Simulation summary

Within r²SCAN, the Mg–Sc exchange defect in tetragonal MgRu2Sc3 [P4/mmm] (charge: 0) is found to have a ΔE for site exchange of a nearby atom pair of 1.26 eV.
Be and Mn on each other's sites in Tc2MnBe16 [R3m] (charge: 0) was studied in r²SCAN, where its ΔE for site exchange of a nearby atom pair equals -0.08 eV.